DFT results

* GaN, lithium–manganese defect pair (Li_Ga–Mn_Ga), charge 0, spin 1, about Cs symmetry, nucleus: Ga with 4 N at 1.87 to 2.04 Å, 3.21 Å from the atom with the most spin, mean of 2 alike: HSE (remark: the isotropic part lacks core polarization) ⁶⁹Ga isotropic hyperfine coupling 23.7 MHz, axial hyperfine coupling constant b of ⁶⁹Ga (with A∥ = a + 2b) 1.71 MHz
* monoclinic HfO2 [P21/c, #14], tungsten–hydrogen defect pair (W_Hf–H_i), total magnetization (μB): 0 for q = +3, 1 for q = +2: DD-r2SCAN (remark: the pair isn't bound at some charges; such barriers missed their lab check, and real ones can be far lower) activation barrier for capture of an electron at charge +3, Marcus model 1.88 eV
* parallel-stacked bilayer WSi2N4 (AbBcBbA BcCaCcB), compressed along the stacking direction at 8 GPa, stacking written bottom first, anions in caps: optB86b-vdW (remark: not checked against measurements) theoretical energy band gap 1.57 eV
* a free-standing (-111) film of 6 cation layers cut from monoclinic (P21/c) Hf0.5Zr0.5O2, Hf and Zr in alternate planes, bare, doped with 2 Sc for Hf and 1 O vacancy per 44 Å² cell, dopants in the outermost cation layer: LDA on r2SCAN+rVV10 geometries (remark: not checked against measurements) Sc solution energy with bixbyite Sc2O3 as source and monoclinic HfO2 as sink 0.064 eV per Sc, vacuum-level step change ΔΔE_vac (doped minus undoped, dopant side minus opposite side) -0.78 eV
* non-crystalline Ga-Zn oxide of metal composition Ga:Zn = 5:1, O atom (bonded to 2 Ga and 1 Zn; 3.50 Å from the defect) at an O vacancy holding two H (charge +2; as one H on metal and a hydroxyl; the missing O was bonded to 3 Ga; nearest metals Ga at 1.6 Å, Ga at 2.6 Å, Ga at 3.0 Å, Ga at 3.3 Å and Ga at 3.3 Å): r²SCAN (remark: such values missed their lab check; a learned potential made the glass) electric quadrupole coupling constant C_Q of the O-17 nucleus 4.05 MHz, quadrupole asymmetry parameter η 0.81
* Zn+Ge co-substituted GaN in the zinc blende structure (cation site fractions: Zn 4.17%, Ge 4.17%), zero stress, one Ga44Zn2Ge2N48 special quasirandom structure (SQS): r2SCAN+rVV10 average effective coordination number of Ga 4.0, mean bond length around Ga 1.943 Å, average effective coordination number of Ge 4.0, mean bond length around Ge 1.877 Å, average effective coordination number of Zn 4.0, mean bond length around Zn 2.010 Å
* amorphous In-Ga-Zn oxide (In:Ga:Zn = 1:1:2), O atom (bonded to 1 In and 3 Zn; 2.78 Å from the defect) at an O vacancy (charge 0; the missing O was bonded to 1 Ga and 2 Zn; nearest metals Zn at 1.6 Å, Ga at 1.6 Å, Zn at 2.1 Å, Zn at 3.3 Å and Ga at 3.3 Å): r²SCAN (remark: such values missed their lab check; a learned potential made the glass; includes a lasting rearrangement of the glass) electric quadrupole coupling constant C_Q of the O-17 nucleus -3.59 MHz, quadrupole asymmetry parameter η 0.82
* 2H-MoTe2:N (P63/mmc, 6.25% Te-site substitution, [N] = 1.6×10²¹ cm⁻³), layered bulk, neutral dopants in a periodic supercell, undoped r2SCAN+rVV10 lattice parameters, without SOC: r2SCAN on r2SCAN+rVV10 geometries (remark: not checked against measurements) theoretical mean position of the lowest impurity band within the gap above E_VBM 0.58 eV, theoretical minimum energy of the lowest impurity band in the band gap, measured from the valence band maximum 0.26 eV, theoretical upper band edge of the lowest dopant band within the bandgap, referenced to the VBM 1.17 eV, occupation of the lowest impurity band in the band gap 50 %, localization on N of the lowest impurity band in the gap 3 %, share on N's neighbours of the lowest impurity band in the gap 64 %
* Ir(111) with a (2×2) O adlayer at quarter-monolayer coverage in fcc hollows, band of the bend of CH bonded to two C and Ru (the 5th highest in wavenumber of 6 such; 7 modes per cell) at the reacting site after the step Ru(EtCp)2 → C14H17Ru* + H* (Ru(EtCp)2 dissociates at a C-H bond of an ethyl's CH3), cell area 1.0 nm²: r2SCAN+rVV10 (remark: not checked against measurements; the product may have lower forms) IR band intensity per simulation cell (electric field along the surface normal) 4.8 km/mol
* orthorhombic (Pca2_1) Hf0.5Zr0.5O2(001) ferroelectric capacitor with Ta-terminated TaN(111) electrodes at zero bias, 8 cation planes thick, ordered alloy, rock-salt TaN strained to fit the film, abrupt single-domain model, polarization counted from cubic fluorite, with 1/2 O added and 1/2 H added for each outermost cation at its top interface, at the top electrode: TASK on r2SCAN+rVV10 geometries (remark: the same calculation in r2SCAN+rVV10 missed its lab check; an electrode reconstructed; includes any change in the interface's bonding) change in electron barrier height on polarisation reversal (pointing away from the electrode minus towards it) -1.18 eV
* bare Mo(110) surface, ordered monolayer of the carboxylic acid C12H22O2 (R-COOH → RCOO* + ½ H2, R = undec-10-enyl), 4.77 molecules/nm², 1 per cell: rev-vdW-DF2 (remark: this kind of calculation missed its lab check; a carboxylate has bent over, and binds through its carbon too) monolayer thickness (top atom of the uncoated surface to top atom of the molecules, excluding H) 13.4 Å
* bare rutile TiO2(110), ordered monolayer of the thiol C7H8S (R-SH → RS* + H*, R = benzyl, H* on a surface anion), 5.23 molecules per nm², 2 per cell: rev-vdW-DF2 (remark: this kind of calculation missed its lab check; sensitive to the slab's thickness; such changes were mostly too negative; not every molecule is bonded to the surface; protons moved, so the layer isn't quite the equation's product) ΔWF upon coating (vacuum-level offset, band bending not included) -1.58 eV
* hexafluoroacetylacetone (enol) adsorbed on β-Si3N4(0001) with 6.0 OH and 6.0 NH per nm², adsorbed without dissociation, 0.67/nm²: ωB97M-V//r2SCAN+rVV10 (remark: not checked against measurements; the surface is metastable, as it has a lower form) energy of adsorption, negative when adsorption is favorable -0.82 eV
* non-crystalline Ga-Zn oxide of metal composition Ga:Zn = 2:1, O atom (bonded to 2 Ga and 1 Zn; 3.94 Å from the defect) at an O vacancy (charge +2; the missing O was bonded to 3 Ga; nearest metals Ga at 2.0 Å, Ga at 2.5 Å, Ga at 3.1 Å, Ga at 3.5 Å and Ga at 3.5 Å): LAK on r2SCAN geometries (remark: such values missed their lab check; a learned potential made the glass) electric quadrupole coupling constant C_Q of the O-17 nucleus 4.70 MHz
* an extra Zr atom in amorphous Cu50Zr50, relaxed from the largest voids, mean over sites: r²SCAN (remark: this method missed its lab check; a learned potential made the glass; single hops understate the barrier to diffusion) migration barrier of the lowest-energy single hop, relative to its starting site 1.23 eV
* non-crystalline In-Ga oxide of metal composition In:Ga = 2:1, O atom (of those within 4 Å) whose 1s level changes most at an O vacancy holding one H (charge -1; with two electrons trapped on metals): HSE06 ΔSCF on r2SCAN geometries (remark: not checked against measurements; a learned potential made the glass; without the cell's charged background, about 0.2 eV higher per unit of positive charge; most sites may ionize in a larger cell; some sites aren't minima in HSE06; some sites include a lasting rearrangement of the glass; most sites are probably less stable than at charge +1) ΔBE(O 1s) vs. the defect-free film's O mean, avg. of the 5 sites bonded to 1 In + 2 Ga 0.02 eV
* V2N [P-31m, #162], yttrium diffusion by exchange with a vacancy, substitutional on the V site, paired with a V vacancy, chemical potentials limited by the elemental phases or spontaneous vacancy formation, competing compounds neglected: r²SCAN (remark: this method missed its lab check; diffusion in real samples may be far faster) activation energy of diffusion with equilibrium vacancies, V-rich 4.84 eV, activation energy of diffusion with equilibrium vacancies, N-rich 3.19 eV
* V_O near an interface of Al2O3/SiO2/Si(001), 1.4 Å into amorphous SiO2 from interface 4, the lower (001) face of Si against SiO2, site bonded to 2 Si: HSE (remark: one site in one model; includes a wider rearrangement of the stack; this method missed its lab check) effective Hubbard correlation energy U of the defect at charge +1 -0.79 eV
* substitutionally H-doped MgZnO2 (Pmc21, 3.12% of O sites, 1.3×10²¹ cm⁻³), ordered alloy, periodic array of neutral dopants, site beside 2 Mg and 2 Zn, at the undoped r2SCAN lattice, site symmetry m, no spin-orbit coupling: LAK on r2SCAN geometries (remark: not checked against measurements; another form is close in energy, and other methods may prefer it) electron–dopant scattering potential (rms matrix element × cell volume) for states 0.74 Å⁻¹ apart and 1.26 eV from the band edge 180 eV Å³
* AlN, mercury at the aluminum position (Hg_Al), charge 0, spin 1/2, about C3v symmetry, nucleus: Al with 4 N at 1.89 to 1.92 Å, 7.17 Å from the atom with the most spin: HSE (remark: the isotropic part lacks core polarization) isotropic component of the aluminum-27 hyperfine interaction 4.05 MHz, b(²⁷Al) = (A_∥ − A_iso)/2 0.94 MHz
* SiGe (F-43m) with Mn on 3.12% of the Ge sites (7.3×10²⁰ cm⁻³), ordered alloy, periodic array of neutral dopants, at the undoped r2SCAN lattice, no spin-orbit coupling: HSE06 on r2SCAN geometries (remark: not checked against measurements; the valence band edge is ill-defined) theoretical ⟨E⟩ − E_v of the majority-spin impurity band in the bandgap 0.50 eV, theoretical lower edge of the spin-up (majority) impurity band in the bandgap relative to E_V 0.26 eV, theoretical upper edge of the majority-spin impurity band in the gap, measured from the valence band maximum 0.72 eV, proportion of majority-spin in-gap impurity band states occupied by electrons 0.0 %, projection of the spin-up (majority) in-gap impurity band onto the Mn atom 18 %, projection of the spin-up (majority) in-gap impurity band onto the atoms adjacent to Mn 25 %
* Al(CH3)2Cl* dissociation into Al(CH3)2* and Cl* on Al-terminated Al3Ta(110) with 8.6 preadsorbed C atoms per nm², surface cell area 1.4 nm²: optB88-vdW//rev-vdW-DF2 (remark: the same calculation in rev-vdW-DF2 missed its lab check on clean surfaces' barriers; the surface itself rearranges; the layer rearranges into a higher form than its reference, and a lower one may exist; the layer rearranges into a lower form than its reference; the layer has a lower arrangement that the search missed; may include a further rebuilding of the surface; further bonds break past the saddle) reverse activation barrier from the separately adsorbed products 1.07 eV
* β-Ga2O3 film (C2/m phase, (010) orientation, free-standing, 10 cation layers), Miller indices based on a 12.2 × 3.0 × 5.8 Å unit cell, each surface carrying 3 extra O in peroxide form per 69 Å² cell: r2SCAN+rVV10 (remark: not checked against measurements) vertical distance from cation layer 1 to cation layer 2, counted from the surface and averaged over the upper and lower faces 1.572 Å, vertical distance from cation layer 2 to cation layer 3, counted from the surface and averaged over the upper and lower faces 1.514 Å, vertical distance from cation layer 3 to cation layer 4, counted from the surface and averaged over the upper and lower faces 1.534 Å, vertical distance from cation layer 4 to cation layer 5, counted from the surface and averaged over the upper and lower faces 1.520 Å, vertical distance from cation layer 5 to cation layer 6, counted from the surface and averaged over the upper and lower faces 1.522 Å
* P-4m2 InAlP2 doped with 1.4×10²¹ cm⁻³ Ge (12.5% of the Al sites), long-range-ordered alloy, regularly spaced neutral dopants, constrained to the pristine r2SCAN cell, no SO coupling: HSE06 on r2SCAN geometries (remark: not checked against measurements) percentage contribution of germanium to the conduction band minimum (CBM) 4.7 %, CBM exchange splitting ΔE_ex (minority − majority) 0.041 eV
* non-crystalline In-Ga oxide of metal composition In:Ga = 1:1, 13 O atoms (those within 4 Å of the defect) at an O vacancy holding one H (charge +1; as H on metal; the missing O was bonded to 3 In and 1 Ga; nearest metals In at 2.5 Å, In at 2.5 Å, In at 2.7 Å, Ga at 2.7 Å and In at 3.0 Å): r²SCAN (remark: not checked against measurements; a learned potential made the glass; includes a lasting rearrangement of the glass; without the cell's charged background, about 0.2 eV higher per unit of positive charge) mean O 1s ΔBE (initial state, same atoms, defective minus defect-free) 0.10 eV
* hexagonal La2O3, silicon–oxygen defect pair (Si_La–O_i), charge -1, on the O site with 4 La at 2.37 to 2.45 Å, atom: O with 1 Si at 1.63 Å and 3 La at 2.49 to 2.62 Å, part of the defect: r2SCAN ΔSCF (remark: such values missed their lab check) O 1s binding energy minus its site-averaged value in the defect-free lattice 0.35 eV, O 1s initial-state CLS vs. site-averaged O in the defect-free host -0.43 eV, final-state contribution to the O 1s core-level shift relative to the average over O sites in the perfect crystal 0.78 eV
* zinc-blende InP [F-43m], interstitial Au, charge +1, no free-carrier scattering, 1e20 defects/cm³: HSE06 (partly with r2SCAN force constants) + T-matrix and Boltzmann transport (remark: the same calculation in r2SCAN missed its lab check on dopants that give free carriers; the defect's scattering is probably a little low; rough, as an atom is too loosely held to be harmonic) relative lowering of the 300 K lattice thermal conductivity 77 %, defect-induced thermal resistivity at 300 K 48 m K/kW
* H on O's site in a stack of amorphous Ta2O5 between TiN(001) electrodes with 5.2 more O per nm², N = 8.6×10¹³ cm⁻², 2.3 Å from the electrode's outermost plane at interface 1, site with 1 Ta and 1 Ti bonds: GGA-PBEsol (remark: one site in one model; the defect moves or rebonds away from this site; includes a wider rearrangement of the stack; not checked against measurements) E_form (E_F = electrode Fermi level, μ referenced to molecular H2 and O2) 3.32 eV
* Sn on Ga's site near the interface of amorphous SiO2 on amorphous InGaZnO4 (model 2), 3.9 Å into the amorphous InGaZnO4 from interface 1, at a site bonded to 4 O, Fermi level at the VBM of amorphous InGaZnO4, against grey Sn and α-Ga: HSE (remark: one site in one model; a hybrid's energy for a metal is a doubtful reference; not checked against measurements) E_f (q = +1) -1.32 eV
* a single In adatom on Pt(111): RPBE (remark: the same calculation in r2SCAN+rVV10 missed its lab check on barriers) lowest-barrier direction's hop activation energy 0.072 eV
* extra hydrogen atom in an interstitial position near the Al2O3/SiC(0001) boundary (4H polytype), depth 0.4 Å in the amorphous Al2O3 from interface 2 with the C-face (000-1) 4H-SiC, bonds to 1 C when charged +1, to 1 C when charged -1: r²SCAN (remark: one site in one model; one charge is only metastable; includes a wider rearrangement of the stack; the same calculation in HSE06 missed its lab check) E_t − E_v (+1/-1), 4H-SiC -0.02 eV
* the aqueous cleavage of the Si-N bond of SiF3-N(CH3)2 (a cluster model of SiCN) by OH⁻, 3 further explicit waters, etchant at 1 mol/L, associative path: ωB97M-V/C-PCM//B3LYP-D4 (remark: this method missed its lab check; no saddle was found, so a constrained structure stands in for it) Gibbs free energy of the fourth transition state (Si-N bond cleavage) relative to the separated reactants at 25 °C -68.2 kJ mol⁻¹